HSE06 run on orthorhombic Zr₃GaO(100) slab (#63), 3.5 Å slab (remark: doubtful: it includes the strain energy of another functional's geometry) finished: surface energy = 1.77 J/m^2
SevenNet-0 (machine-learned potential) run on hexagonal NpIrSn(101̄0) slab (#189), 12.6 Å slab finished: surface energy = 0.93 J/m^2
PBEsol run on monoclinic RbNa₄I₅(100) slab (#12), 13.4 Å slab finished: surface energy = 0.20 J/m^2
r2SCAN run on orthorhombic NaCuF₃(001) slab (#62), 10.7 Å slab (remark: doubtful: the cells may differ in a second way, such as a distortion that only some of them made, so their differences needn't come from the stated change) finished: surface energy = 0.43 J/m^2
PET-OMat-S (machine-learned potential) run on orthorhombic FeAl(001) slab (#74), 12.2 Å slab finished: surface energy = 1.57 J/m^2
PBEsol run on Y2Cu2O5 (C2/m), (100) surface, 11.5 Å film finished: surface energy = 0.70 J/m^2
HSE03 run on YbFe4Ge2 (P42/mnm), (100) surface, 3.5 Å film (remark: doubtful: it includes the strain energy of another functional's geometry) finished: surface energy = 1.37 J/m^2
optB88-vdW run on orthorhombic K₂Pd₃Te₄(001) slab (#69), 6.7 Å slab finished: surface energy = 0.20 J/m^2